rhombohedral Ni5CoS8 (space group #166) (double counting: fixed, bands: r2scan, kelvin: 600) was studied in r²SCAN+DMFT at 600 K with a fixed double counting, where its proportion of states on the magnetic ions at the poorer edge of the DMFT band gap, defined as 0 if the gap is absent or set by a broad band equals 0.00 %.